Simulation summary

We ran r²SCAN on filled skutterudite CeRu4As12 (calculated at 600 K) and found that its frequency at 50% cumulative lattice thermal conductivity is 81 cm-1 and its frequency at 90% cumulative lattice thermal conductivity is 183 cm-1.